ωB97M-V without VV10//ωB97X-D3(BJ) predicts that gaseous GaCl2(hfac) (name: dichloro(hexafluoroacetylacetonato)gallium) has a dipole moment of 3.00 D. LAK ΔSCF on r²SCAN geometries gives an O atom (neighbours Zn at 1.99 Å (which has 4 O), Zn at 2.09 Å (4 O), In at 2.10 Å (5 O), In at 2.25 Å (6 O); 1.68 Å from the defect) at an O vacancy (charge +2; the missing O was bonded to 2 In and 2 Zn; nearest metals Zn at 1.9 Å, In at 1.9 Å, Zn at 2.0 Å, In at 2.5 Å and Zn at 3.0 Å) in amorphous In-Zn oxide (In:Zn = 1:2) (remark: not checked against measurements; a learned potential made the glass; without the cell's charged background, about 0.2 eV higher per unit of positive charge) a core-level O 1s binding-energy shift (relative to its element's mean in the defect-free film) of 0.49 eV. LAK on r²SCAN geometries gives an H atom (of a hydroxyl; nearest O at 0.970 and 2.17 Å; its O has In at 2.17 Å (which has 5 O), In at 2.28 Å (6 O)) at interstitial H (charge -1; as a hydroxyl; nearest metals In at 2.6 Å, Ga at 2.7 Å, In at 2.8 Å, Ga at 2.8 Å and In at 2.8 Å) in amorphous In-Ga-Zn-O (In:Ga:Zn = 2:2:1) (remark: such values missed their lab check, which had only other elements; a learned potential made the glass; metals trap two of the electrons, and in HSE06 such forms are almost never as stable as charge +1; includes a lasting rearrangement of the glass) a quadrupole coupling C_Q of ²H of 0.285 MHz and a field-gradient asymmetry η of 0.06. DFT-PBEsol gives La,H-codoped polar orthorhombic Hf$_{0.5}$Zr$_{0.5}$O$_2$ (Pca2₁) with La on 3.12% of cation sites and H on 1.56% of anion sites (mechanically free, single Zr$_{16}$Hf$_{15}$LaO$_{63}$H SQS, monodomain, long axis as 1, polarization as 3, sign of P taken from the fluorite reference) (remark: not checked against measurements) a piezoelectric constant d33 of -2.4 pm/V, a piezoelectric constant d31 of -2.6 pm/V, a piezoelectric constant d32 of -2.3 pm/V, a piezoelectric constant d15 of -2.9 pm/V, a piezoelectric constant d24 of 8.1 pm/V and a piezoelectric constant d33,f of a clamped film (along c) of -4.02 pm/V. optB88-vdW on rev-vdW-DF2 geometries gives an ordered monolayer of the sulfonic acid C8H18O3S (R-SO3H → RSO3* + ½ H2, R = octyl) on clean Au(111) single-crystal surface (3.92 molecules per square nanometre, with 2 in the computational cell) (remark: this kind of calculation missed its lab check; such changes were mostly too negative; noisy by about 0.05 eV; without the herringbone reconstruction) a change in work function on coating of -0.19 eV. rev-vdW-DF2 predicts that Si in-diffusion at Al/Ru-terminated RuAl(110) (1.3 Si/nm², surface → subsurface (2.15–4.3 Å), most stable sites) (remark: not checked against measurements; the saddle leads to a state with a displaced host atom) has an overall barrier (without zero-point energy) of 5.00 eV, a zero-point correction to the barrier of 0.01 eV and a rate prefactor (300 °C) of 2.3e+12 s⁻¹. r²SCAN on r²SCAN+rVV10 geometries predicts that a C atom (bonded to 3 H and Al; one of 2 alike) of intact adsorbed AlMe2Cl on siloxane-bridged bare (0001) termination of α-quartz SiO$_2$ (coverage 0.70 × 10¹⁴ cm⁻²) has a Bader charge of C (ground state) of -0.70 e, a Bader charge of C (with the core hole, counting its charge) of -1.37 e and an adsorbate's gain of Bader electrons with the core hole (which overstates the charge transfer) of 0.05. DFT (LDA) gives perovskite BaZrO$_3$ with 1 Zr replaced by Zn and 2 Ba by La in a supercell of 8 formula units (stress-free P1 cell, most stable ordering found, pseudocubic frame with a ≤ b ≤ c) (remark: the same calculation in PBEsol on the r2SCAN+rVV10 structure missed its lab check) an optical permittivity along a of 4.95, an optical permittivity along b of 5.02 and an optical permittivity along c of 5.00. PW6B95-D3(BJ)//ωB97X-D3(BJ) predicts that the gas-phase ligand exchange Rh(C2H4)2(acac) + AlCl3 → Rh(C2H4)2Cl + Al(acac)Cl2 (acac: acetylacetonate) (remark: not checked against measurements) has a transition-state enthalpy at 298 K (relative to the separated reactants, singlet path, step 1 of 2) of -35.9 kJ/mol. DFT-r2SCAN gives In$_{Al}$ in α-aluminum(III) oxide (net spin moment: 1 μB for charge +1, 0 μB for charge 0) (remark: one charge would lose its carrier to a band; depends on the cell's size; from an extrapolated curve; such barriers missed their lab check, and real ones can be far lower) a classical capture barrier from the configuration-coordinate curves (hole capture at charge 0) of 0.17 eV and a Marcus capture barrier (hole capture at charge 0) of 0.17 eV. ωB97M-V/SMD//B3LYP-D4 gives the aqueous cleavage of the Ti-O bond of Ti(OH)2F-OTi(OH)3 (a cluster model of TiO2) by OH⁻ (3 further explicit waters, etchant at 1 mol/L, hydrolysis) (remark: this method missed its lab check; the change with temperature is unreliable; the metal has fewer neighbors than in many solids, so may react far more easily than its film; the metal may hold too few waters; ωB97M-V's barriers on metals are below measured ones; forms with a further bridge, which can be much lower, were left out) a Gibbs energy barrier at 80 °C (largest rise from the reactants or any minimum reached first) of 36.8 kJ/mol and a log10 of the Eyring rate per bond in s⁻¹ (80 °C, 1 mol/L of etchant) of 7.4. rev-vdW-DF2//r²SCAN+rVV10 gives the reaction Al(CF3COO)* + F* + CF3COOH(g) → Al(CF3COO)2* + HF(g) at the added Al atom (originally bonded to 5 F) on α-AlF$_3$ (01$\bar{1}$2) surface with one additional AlF$_3$ unit on it (1.92 nm^2 surface supercell) (remark: not checked against measurements; a state may be metastable) a reaction energy of the ligand's uptake of -0.72 eV.